DFT results

crystal & symmetry & system & method & remark & result \\
\hline
Ge$_2$H$_6$O$_2$S & Cmcm & -2.25% uniaxial strain along [010], other dimensions held & TPSS & doubtful & hole effective mass m$_h$* harmonically averaged over directions 1.554 mₑ \\
niobium vanadium oxide (NbVO$_5$) & Cc & +3% uniaxial strain along [010] & PBEsol & - & hole effective mass m$_h$* harmonically averaged over directions 2.265 mₑ; energy difference ΔE with respect to the unstrained lattice 4.216 meV/atom; tension-positive uniaxial stress 4.346 GPa \\
BaHSb & P1 & +3% biaxial strain in the (010) plane, other dimensions held & r2SCAN & - & hole effective mass m$_h$* harmonically averaged over directions 0.608 mₑ \\
Al$_5$As$_4$InP$_2$ & P3m1 & -1.5% biaxial strain in the (0001) plane, other dimensions held & HLE17 & - & hole effective mass m$_h$* harmonically averaged over directions 0.340 mₑ; median optical transition energy E$_{med}$ 5.190 eV \\
Bi2S3 & Pccn & - & r2SCAN & - & hole effective mass m$_h$* harmonically averaged over directions 0.522 mₑ \\
Pb3ZnSSe3 & Cm & - & r2SCAN & - & hole effective mass m$_h$* harmonically averaged over directions 0.432 mₑ; G$_H$ 13.82 GPa; Young's modulus (Voigt–Reuss–Hill average) 35.61 GPa; Poisson's ratio (Hill) 0.289; polycrystalline longitudinal sound velocity 2.585 km/s \\
SSb$_2$Sr$_4$ & I4/mmm & - & PBEsol & - & hole effective mass m$_h$* harmonically averaged over directions 0.282 mₑ; G$_H$ 19.07 GPa; Young's modulus (Voigt–Reuss–Hill average) 48.69 GPa; Poisson's ratio (Hill) 0.276; polycrystalline longitudinal sound velocity 3.857 km/s \\
BrCl$_2$Li$_2$Rb & Immm & -1.6% uniaxial strain along [010] & HSE06 & doubtful & hole effective mass m$_h$* harmonically averaged over directions 1.508 mₑ \\
indium(II) sulfide (InS) & Pnnm & +3% shear strain between [010] and [001] & PBEsol & - & hole effective mass m$_h$* harmonically averaged over directions 0.322 mₑ; energy difference ΔE with respect to the unstrained lattice 1.434 meV/atom; shear stress 0.670 GPa \\
MgSc2SnN4 & Pmm2 & - & r2SCAN+SOC & - & hole effective mass m$_h$* harmonically averaged over directions 0.352 mₑ \\
magnesium mercury zinc sulfide (Mg$_2$Hg$_3$ZnS$_6$) & P3m1 & at 1 GPa & EV93 & - & hole effective mass m$_h$* harmonically averaged over directions 0.472 mₑ \\
Bi2SO5 & P1 & at 7.5 GPa & vdW-DF-cx & - & hole effective mass m$_h$* harmonically averaged over directions 1.070 mₑ \\
Ge$_2$In$_2$O$_5$ & P$\bar{3}$m1 & - & r2SCAN+rVV10 & - & hole effective mass m$_h$* harmonically averaged over directions 1.199 mₑ; median optical transition energy E$_{med}$ 4.554 eV \\
lithium manganese chloride (Li$_2$MnCl$_4$) & I$\bar{4}$2m & - & PBEsol & doubtful & hole effective mass m$_h$* harmonically averaged over directions 2.602 mₑ \\
WO3 & Pm-3m & at 5 GPa & GLLB-SC & doubtful & hole effective mass m$_h$* harmonically averaged over directions 0.951 mₑ \\
AgGaSTe & Ima2 & at 4.5 GPa & LDA & - & hole effective mass m$_h$* harmonically averaged over directions 0.597 mₑ \\